Computed values

r2SCAN+rVV10 gives Ni1 Si3 Ti1 (Cmmm) a formation energy from the elements of -0.44 eV per atom. LAK predicts that Au2 Hf1 (I4/mmm) has a formation energy from the elements of -0.48 eV per atom. optB88-vdW gives YNi2Ga (P63/mmc) (remark: doubtful: it includes the strain energy of another functional's geometry) a formation energy from the elements of -0.57 eV per atom. GGA-PBEsol predicts that In1 Sb1 Se2 (R-3m) has a formation energy from the elements of -0.30 eV per atom. r²SCAN predicts that Pt7 Ti1 (Fm-3m) has a formation energy from the elements of -0.44 eV per atom. PET-MAD-S 1.6 (machine-learned potential) gives Hg1 S1 (P63/mmc) (remark: doubtful: it includes the strain energy of another functional's geometry) a formation energy from the elements of 0.00 eV per atom. In the lab, Hg1 S1 (phase not stated) shows a formation enthalpy of -58.2 kJ/mol (298 K). r²SCAN gives C5 Hf3 N1 Sc2 Y1 (P1) a formation energy from the elements of -1.01 eV per atom. HSE gives W2VSe4Te2 (P3m1) (remark: doubtful: it includes the strain energy of another functional's geometry) a formation energy from the elements of -0.53 eV per atom. SevenNet-l3i5 (machine-learned potential) predicts that WMoSi3C5 (R3m) has a formation energy from the elements of 0.13 eV per atom. GGA-PBEsol predicts that ordered ScTiP0.5Sb0.5 (I4mm) has a formation energy from the elements of -0.94 eV per atom. GGA-PBEsol predicts that Mg3 O6 Sc2 (R3m) has a formation energy from the elements of -3.04 eV per atom. DFT-LDA predicts that Al1 Fe3 N4 (R3m) (remark: doubtful: it includes the strain energy of another functional's geometry) has a formation energy from the elements of -0.72 eV per atom. DFT-LDA predicts that Cu4 Ir1 Pt5 (P4/mmm) (remark: doubtful: it includes the strain energy of another functional's geometry) has a formation energy from the elements of -0.06 eV per atom. OFR2 gives Mn2N (P-31m) a formation energy from the elements of -0.44 eV per atom. HSE predicts that TiNb2Pt4Al (R-3m) has a formation energy from the elements of -0.77 eV per atom. HSE predicts that C2 Ga1 Ta3 (P63/mmc) (remark: doubtful: it includes the strain energy of another functional's geometry) has a formation energy from the elements of -0.70 eV per atom. optB88-vdW gives Cs2 O2 Sn1 (P-1) (remark: doubtful: it includes the strain energy of another functional's geometry) a formation energy from the elements of -1.69 eV per atom. GGA-PBEsol predicts that Cd1 Pb3 S3 Se1 (R3m) has a formation energy from the elements of -0.53 eV per atom. HSE predicts that stannite-type Cu2MnGeSe4 has a formation energy from the elements of -0.54 eV per atom. MS-PBEl gives SnTi3C2Se2 (P3m1) a formation energy from the elements of -0.63 eV per atom. optPBE-vdW gives La1 O4 V1 (I41/a) a formation energy from the elements of -3.28 eV per atom. BEEF-vdW predicts that Ag2 Cu5 (I4/mmm) (started as Immm) (remark: doubtful: it includes the strain energy of another functional's geometry) has a formation energy from the elements of 0.08 eV per atom. r²SCAN gives Al4AsSb3 (R3m) a formation energy from the elements of -0.32 eV per atom. HSE predicts that Ga1 Ir2 Ti1 (I4/mmm) has a formation energy from the elements of -1.01 eV per atom. GGA-PBEsol gives HfMnCrO6 (P312) a formation energy from the elements of -2.42 eV per atom. r²SCAN gives Ga1 Ni2 S3 (Cc) a formation energy from the elements of -0.55 eV per atom. PET-OMAD-S (machine-learned potential) predicts that BaCa3Mg4P4H4 (I4mm) has a formation energy from the elements of -0.78 eV per atom. vdW-DF2 predicts that Al1 In2 O6 Sc1 (C2/m) has a formation energy from the elements of -2.60 eV per atom. PET-OMat-S (machine-learned potential) predicts that ordered LiIn0.5Al0.5S0.5Se1.5 (P1) has a formation energy from the elements of -1.02 eV per atom. SevenNet-l3i5 (machine-learned potential) gives B1 Ga3 N2 P2 (P3m1) a formation energy from the elements of -0.22 eV per atom. r²SCAN predicts that Ge1 Pt1 S2 Te2 (P-3m1) (remark: doubtful: it includes the strain energy of another functional's geometry) has a formation energy from the elements of -0.22 eV per atom. SG4 predicts that Cd1 Se4 Ti1 Zn1 (I-4) has a formation energy from the elements of -0.64 eV per atom.